| crystal | symmetry | method | result |
|---|---|---|---|
| Cs3PaTe4 | Cmmm | HSE06 | computed minimum direct band gap 1.67 eV; computed band gap in the presence of spin-orbit coupling 1.29 eV; computed lowest direct energy gap with spin–orbit effects 1.49 eV |
| Na3(NH)(NH2) | Pm | r²SCAN | computed minimum direct band gap 0.87 eV |
| Li2PuF8 | C2/m | HSE06 | computed minimum direct band gap 2.70 eV |
| Cu(OH)F | P21/c | HSE06 | computed minimum direct band gap 4.29 eV |
| C14H18N12NiO8 | P-1 | HSE06 | computed minimum direct band gap 3.72 eV |
| C4H12Cl4N2Pt | Cmce | HSE06 | computed minimum direct band gap 3.69 eV; computed band gap in the presence of spin-orbit coupling 3.48 eV; computed lowest direct energy gap with spin–orbit effects 3.48 eV |
| Na2Nb3Cl9 | C2/m | HSE06 | computed minimum direct band gap 1.48 eV; computed band gap in the presence of spin-orbit coupling 1.45 eV |
| Li2CdMnF6 | R3 | HSE06 | computed minimum direct band gap 4.16 eV |